Calculated properties

1. cubic NaCaTlGe in #216: rev-vdW-DF2 arithmetic mean of the Voigt and Reuss shear moduli 22.29 GPa, E_Hill 54.97 GPa, elastic stiffness c11 64.33 GPa, elastic stiffness c12 19.36 GPa, elastic stiffness c44 22.15 GPa, Poisson's ratio ν_H in the Hill approximation 0.233
2. monoclinic PdNi6 in #12: PET-OMat-S (machine-learned potential) arithmetic mean of the Voigt and Reuss shear moduli 80.35 GPa, E_Hill 212.2 GPa, Poisson's ratio ν_H in the Hill approximation 0.320, aggregate compressional wave velocity V_P 5.668 km/s, polycrystalline transverse sound velocity 2.914 km/s, Debye temperature from elastic constants 430.5 K
3. hexagonal VIr7 in #187: SevenNet-l3i5 (machine-learned potential) arithmetic mean of the Voigt and Reuss shear moduli 113.9 GPa, E_Hill 304.8 GPa, elastic stiffness c11 481.7 GPa, elastic stiffness c12 239.3 GPa, elastic stiffness c13 219.1 GPa, elastic stiffness c33 498.3 GPa
4. Sc3CoAl in P63/mmc: MACE-MPA-0 (machine-learned potential) arithmetic mean of the Voigt and Reuss shear moduli 37.64 GPa, E_Hill 95.51 GPa, elastic stiffness c11 114.5 GPa, elastic stiffness c12 45.19 GPa, elastic stiffness c13 43.87 GPa, elastic stiffness c33 125.1 GPa
5. TeBiCl in P3m1: MACE-MPA-0+D3(BJ) (machine-learned potential) arithmetic mean of the Voigt and Reuss shear moduli 11.16 GPa, E_Hill 28.74 GPa, elastic stiffness c11 49.83 GPa, elastic stiffness c12 16.80 GPa, elastic stiffness c13 13.83 GPa, elastic stiffness c33 25.87 GPa
6. Cu3AuSn6 in R-3m: PET-OMat-S (machine-learned potential) arithmetic mean of the Voigt and Reuss shear moduli 19.57 GPa, E_Hill 53.47 GPa, elastic stiffness c11 89.81 GPa, elastic stiffness c12 57.16 GPa, elastic stiffness c13 50.19 GPa, elastic stiffness c33 104.6 GPa
7. cubic VCoGe in #215: PET-OMat-S (machine-learned potential) arithmetic mean of the Voigt and Reuss shear moduli 68.35 GPa, E_Hill 177.6 GPa, highest Gamma-point phonon wavenumber of the calculated cell 346.6 cm⁻¹, configurational energy (F-43m ordering taken as zero) 239.2 meV/atom, Poisson's ratio ν_H in the Hill approximation 0.299, aggregate compressional wave velocity V_P 5.867 km/s
8. Rb2SrZn2S4 in C2/m: PET-MAD-S 1.6 (machine-learned potential) arithmetic mean of the Voigt and Reuss shear moduli 16.02 GPa, E_Hill 39.73 GPa, Poisson's ratio ν_H in the Hill approximation 0.240, aggregate compressional wave velocity V_P 3.621 km/s, polycrystalline transverse sound velocity 2.119 km/s, Debye temperature from elastic constants 233.9 K
9. tetragonal Cu6Fe2GeS8 in #115: MACE-MPA-0 (machine-learned potential) (remark: not the ground state) arithmetic mean of the Voigt and Reuss shear moduli 32.64 GPa, E_Hill 84.65 GPa, elastic stiffness c11 121.1 GPa, elastic stiffness c12 36.66 GPa, elastic stiffness c13 54.44 GPa, elastic stiffness c33 92.14 GPa
10. monoclinic CsKMgPb in #11: DFT (r2SCAN) arithmetic mean of the Voigt and Reuss shear moduli 6.17 GPa, E_Hill 15.71 GPa, Poisson's ratio ν_H in the Hill approximation 0.273, aggregate compressional wave velocity V_P 2.286 km/s, polycrystalline transverse sound velocity 1.278 km/s
11. LiVPt2 in P4/mmm: MACE-MPA-0 (machine-learned potential) arithmetic mean of the Voigt and Reuss shear moduli 64.74 GPa, E_Hill 166.9 GPa, elastic stiffness c11 263.1 GPa, elastic stiffness c12 71.99 GPa, elastic stiffness c13 100.4 GPa, elastic stiffness c33 148.1 GPa
12. cubic Ni2MnSb in #221: PET-OMat-S (machine-learned potential) arithmetic mean of the Voigt and Reuss shear moduli 26.40 GPa, E_Hill 73.82 GPa, highest Gamma-point phonon wavenumber of the calculated cell 242.5 cm⁻¹, configurational energy (Fm-3m ordering taken as zero) 117.6 meV/atom, Poisson's ratio ν_H in the Hill approximation 0.398, aggregate compressional wave velocity V_P 4.287 km/s
13. tetragonal LiAgAlInS4 in #82: PET-OMat-S (machine-learned potential) arithmetic mean of the Voigt and Reuss shear moduli 18.48 GPa, E_Hill 49.04 GPa, elastic stiffness c11 62.48 GPa, elastic stiffness c12 37.24 GPa, elastic stiffness c13 40.71 GPa, elastic stiffness c33 62.42 GPa
14. orthorhombic B3AlSb4 in #38: PET-OMat-S (machine-learned potential) arithmetic mean of the Voigt and Reuss shear moduli 47.47 GPa, E_Hill 117.4 GPa, Poisson's ratio ν_H in the Hill approximation 0.237, Vickers hardness H_V from an empirical formula 7.167 GPa, aggregate compressional wave velocity V_P 5.090 km/s, polycrystalline transverse sound velocity 2.988 km/s
15. trigonal Fe2Co3Pt in #164: PET-OMat-S (machine-learned potential) arithmetic mean of the Voigt and Reuss shear moduli 68.07 GPa, E_Hill 181.5 GPa, elastic stiffness c11 320.1 GPa, elastic stiffness c12 139.5 GPa, elastic stiffness c13 89.12 GPa, elastic stiffness c33 355.6 GPa
16. tetragonal BaSrCa2Bi2O in #107: MACE-MPA-0+D3(BJ) (machine-learned potential) arithmetic mean of the Voigt and Reuss shear moduli 29.55 GPa, E_Hill 72.48 GPa, elastic stiffness c11 81.36 GPa, elastic stiffness c12 32.80 GPa, elastic stiffness c13 21.86 GPa, elastic stiffness c33 82.17 GPa